Calculated properties

crystal & space group & method & ε∞ & index of refraction & n_max − n_min & electronic zero-frequency reflectivity R(0) & αel [Å³ per formula unit] \\
\hline
Ba2Zn3F10 & #12 & HSE06 & 2.37 & 1.54 & 0.012 & 0.045 & 15.3 \\